Simulation summary

At the DFT (r2SCAN) level, YGaO3 (Pm-3m) shows a calculated minimum direct band gap of 3.991 eV.
According to PET-OMat-S (machine-learned potential), Nd2Co2Al (Immm) (remark: doubtful: it relaxed to a cell whose proportions differ from the given one's by over 8%) has a cell volume per atom of 20 Å3/atom.
According to PBEsol+DMFT, Ca2La2CuAgO8 (Amm2) has a largest persistent d-electron local moment in the paramagnet of 0.000 Bohr magnetons and a largest instantaneous d-electron local moment of 0.417 Bohr magnetons.
At the r²SCAN+D3(BJ) level, HfMo2Se8 (P-3m1) (remark: doubtful) shows a CBM effective mass of 0.76 m0.
At the hybrid DFT (HSE06) level, La2AlTe (R-3m) shows a calculated E_gap of 0.0 eV.
According to DFT (PBEsol), CaCuAsF (P4/nmm) has a ΔH_f of -1.8 eV atom⁻¹.
At the r²SCAN+SOC level, WCo3 (Pm-3n) shows a density of states N(E) averaged over approximately E_F ± 0.2 eV of 0.741 states/eV per atom, a maximum local spin moment of 1.144 Bohr magnetons and a maximum magnitude of the site-projected orbital moment of 0.093 Bohr magnetons.
At the DFT-LDA level, Y2ScGaN4 (Pmm2) (remark: doubtful: it includes the strain energy of another functional's geometry) shows a ΔH_f of -1.8 eV atom⁻¹.
According to DFT (PBEsol), disodium disulfide (Cmce) has a calculated minimum direct band gap of 1.767 eV.
At the MS2 level, LiNbIrAl (F-43m) shows a cell volume per atom of 14 Å3/atom.
At the MACE-MPA-0 (machine-learned potential) level, TiV2W (Immm) shows a compression modulus of 176 GPa.
According to r²SCAN+SOC, LaCeCu2Si2 (P-3m1) has a net spin moment of 0.2 μB per atom.
At the DFT (r2SCAN) level, Zr4Pd5In (P4/mmm) shows a lattice constant a of 3.356 angstrom, a c-axis length of 16.44 angstrom, a crystal density of 9.076 g/cm^3, a mean NN distance of 2.860 angstrom, a shortest Zr nearest-neighbour distance of 2.816 angstrom and a distance from Zr to its farthest first-shell neighbor of 3.356 angstrom.
At the DFT-LDA level, uranium monoarsenide (P6_3/mmc) (initially NiAs-type) shows a net spin moment of 1.1 μB per atom.
Experiment gives ZnS (phase not stated) a Debye temperature of 315 K. At the WC level, 9R-zinc monosulfide shows an elastic Debye temperature θ_D of 328.2 K.
According to BLYP, In3AsSb2 (P-3m1) (-0.8% uniaxial strain along [0001]) has a density of states N(E) averaged over approximately E_F ± 0.4 eV of 0.550 states/eV per atom.
At the vdW-DF-cx level, TiRh4Zn2Ge (I4mm) shows a density of states N(E) averaged over approximately E_F ± 0.4 eV of 0.345 states/eV per atom.
At the DFT-LDA level, Ni5IrGe3 (Amm2) shows a density of states N(E) averaged over approximately E_F ± 0.2 eV of 0.392 states/eV per atom.
At the rev-vdW-DF2 level, 1T-SnSe2 (P-3m1) shows a frequency of the lowest Γ-point optical mode (negative values denote imaginary frequencies) of 119.7 cm⁻¹.
At the DFT (r2SCAN) level, NaSn2As2 (R-3m) (-1.5% uniaxial strain parallel to [1-100]) shows a density of states N(E) averaged over approximately E_F ± 0.2 eV of 0.268 states/eV per atom, an energy difference ΔE with respect to the unstrained lattice of 1.189 meV atom⁻¹ and a uniaxial normal stress (compression negative) of -1.097 GPa.
According to DFT (r2SCAN), SrAg2SnS4 (I222) (-1.6% uniaxial strain parallel to [010]) has a cell volume per atom of 24 Å3/atom.
At the DFT (r2SCAN) level, AlBiO3 (C2/m) (+2% biaxial strain in the (001) plane, other dimensions held) shows a CBM effective mass of 0.73 m0.
According to MACE-MPA-0 (machine-learned potential), ScRe5 (C2/m) has a modulus of rigidity (Hill average) of 98.76 GPa, a polycrystalline Young's modulus (Hill) of 269.0 GPa, a Poisson's ratio (Voigt–Reuss–Hill average) of 0.362, an isotropic aggregate V_P of 5.117 km/s, an aggregate shear-wave velocity V_S of 2.379 km/s and an elastic Debye temperature θ_D of 320.1 K.
In experiments on unstrained UOsGa5 (HoGa5Co type, P4/mmm), a = 4.318, c = 6.813 Å. According to DFT (PBEsol), UOsGa5 (P4/mmm) (biaxially strained by +3% in the (100) plane) has a c-axis length of 6.808 angstrom, a crystal density of 10.02 g/cm^3, a mean NN distance of 2.668 angstrom, a shortest Ga nearest-neighbour distance of 2.524 angstrom, a distance from Ga to its farthest first-shell neighbor of 3.078 angstrom and a relative change in the (100) interplanar spacing of -1.822 %.
At the hybrid DFT (HSE06) level, NaAgIn2Se4 (Aem2) (remark: doubtful: it includes the strain energy of another functional's geometry) shows an energy per atom referenced to the I-4 atomic arrangement of 45.96 meV atom⁻¹.
According to HSE06+D3, TiN2O6F2 (P-3m1) has a calculated minimum direct band gap of 3.010 eV and a m_h* (harmonic average over directions) of 2.000 m0.
According to hybrid DFT (HSE06), Mg2Cd2ZnS5 (P1) (P1 chemical order, 60% hetero-pairs) has a calculated E_gap of 3.1 eV.
At the hybrid DFT (HSE06) level, CsTmO2 (R-3m) (at the lattice parameters of RbTmO2) shows a density of states N(E) averaged over approximately E_F ± 0.2 eV of 0.780 states/eV per atom, a spin polarisation near the Fermi level of -100 % and a maximum local spin moment of 1.943 Bohr magnetons.
At the mBJ level, MgZnMo2O8 (P2) (+2.25% shear strain between [010] and [001]) (remark: doubtful: the differences between the cells may be largely numerical noise or rounding) shows a CBM effective mass of 1.92 m0.
According to PBEsol+SOC, ZrNi8 (I4/mmm) has a net spin moment of 0.2 μB per atom.
According to MS1, Sc5AuAg4 (P4/mmm) has a density of states N(E) averaged over approximately E_F ± 0.2 eV of 0.691 states/eV per atom.
At the DFT (r2SCAN) level, Mn4NiAl5 (P4/mmm) (-2% biaxial strain in the (100) plane) shows a cell volume per atom of 13 Å3/atom.